orthorhombic CsBeScTe3 (space group Cmcm); r2SCAN+rVV10; number of 5p electrons per tellurium atom in filled states: 4.6; occupied Te 5p band center relative to the valence band maximum: -2.33 eV
tetragonal Y2ScPt7P3 (space group I-4m2); r2SCAN; number of 4d electrons per yttrium atom in filled states: 2.1; barycentre of the filled part of the Y 4d band referenced to the Fermi energy: -3.68 eV; number of 3d electrons per scandium atom in filled states: 1.8; barycentre of the filled part of the Sc 3d band referenced to the Fermi energy: -3.58 eV; number of 5d electrons per platinum atom in filled states: 8.9; barycentre of the filled part of the Pt 5d band referenced to the Fermi energy: -4.19 eV
triclinic C14H18Co2N2O14 (space group P-1); r2SCAN+U+rVV10; number of 2p electrons per nitrogen atom in filled states: 3.2; occupied N 2p band center relative to the valence band maximum: -4.68 eV; number of 1s electrons per hydrogen atom in filled states: 0.5; occupied H 1s band center relative to the valence band maximum: -6.82 eV; number of 3d electrons per cobalt atom in filled states: 7.2; occupied Co 3d band center relative to the valence band maximum: -2.23 eV
monoclinic RhIr2Ga8 (space group C2/m); r2SCAN; number of 4d electrons per rhodium atom in filled states: 8.4; barycentre of the filled part of the Rh 4d band referenced to the Fermi energy: -2.94 eV; number of 5d electrons per iridium atom in filled states: 8.0; barycentre of the filled part of the Ir 5d band referenced to the Fermi energy: -3.37 eV; number of 4s electrons per gallium atom in filled states: 1.1; barycentre of the filled part of the Ga 4s band referenced to the Fermi energy: -6.69 eV
orthorhombic Sr2PdCuIn4 (space group Amm2); r2SCAN; number of 5p electrons per indium atom in filled states: 2.4; barycentre of the filled part of the In 5p band referenced to the Fermi energy: -2.44 eV
tetragonal Ni2MnGe (space group P4/mmm); r2SCAN; number of 3d electrons per nickel atom in filled states: 8.9; barycentre of the filled part of the Ni 3d band referenced to the Fermi energy: -2.42 eV; number of 3d electrons per manganese atom in filled states: 5.6; barycentre of the filled part of the Mn 3d band referenced to the Fermi energy: -3.19 eV; number of 4s electrons per germanium atom in filled states: 1.5; barycentre of the filled part of the Ge 4s band referenced to the Fermi energy: -9.88 eV
rhombohedral Ba2PbCeO6 (space group R-3); r2SCAN; number of 5d electrons per cerium atom in filled states: 1.6; occupied Ce 5d band center relative to the valence band maximum: -2.29 eV; number of 4f electrons per cerium atom in filled states: 0.9; occupied Ce 4f band center relative to the valence band maximum: -1.04 eV; number of 2p electrons per oxygen atom in filled states: 5.0; occupied O 2p band center relative to the valence band maximum: -1.42 eV
triclinic Ac2AgIrO8 (space group P-1); r2SCAN; number of 5d electrons per iridium atom in filled states: 5.9; barycentre of the filled part of the Ir 5d band referenced to the Fermi energy: -5.67 eV; number of 2p electrons per oxygen atom in filled states: 4.7; barycentre of the filled part of the O 2p band referenced to the Fermi energy: -2.81 eV
orthorhombic CoAsTe (space group Pbca); r2SCAN; number of 5s electrons per tellurium atom in filled states: 1.8; occupied Te 5s band center relative to the valence band maximum: -11.99 eV; number of 5p electrons per tellurium atom in filled states: 4.1; occupied Te 5p band center relative to the valence band maximum: -3.93 eV
orthorhombic Sc2ZrCo4Ge4 (space group Immm); r2SCAN; number of 3d electrons per scandium atom in filled states: 2.0; barycentre of the filled part of the Sc 3d band referenced to the Fermi energy: -2.18 eV; number of 4d electrons per zirconium atom in filled states: 3.1; barycentre of the filled part of the Zr 4d band referenced to the Fermi energy: -2.37 eV; number of 3d electrons per cobalt atom in filled states: 7.9; barycentre of the filled part of the Co 3d band referenced to the Fermi energy: -2.16 eV
monoclinic NaSr2AcTe4 (space group P2/m); r2SCAN+rVV10; number of 6d electrons per actinium atom in filled states: 1.9; number of 5f electrons per actinium atom in filled states: 0.5; occupied Ac 5f band center relative to the valence band maximum: -2.08 eV; number of 5s electrons per tellurium atom in filled states: 1.8; occupied Te 5s band center relative to the valence band maximum: -9.77 eV; number of 5p electrons per tellurium atom in filled states: 5.1
tetragonal Y2Rh5CuSi2 (space group P4/mbm); r2SCAN; number of 4d electrons per yttrium atom in filled states: 2.0; barycentre of the filled part of the Y 4d band referenced to the Fermi energy: -3.10 eV; number of 4d electrons per rhodium atom in filled states: 8.4; barycentre of the filled part of the Rh 4d band referenced to the Fermi energy: -2.73 eV; number of 3d electrons per copper atom in filled states: 9.7; barycentre of the filled part of the Cu 3d band referenced to the Fermi energy: -2.15 eV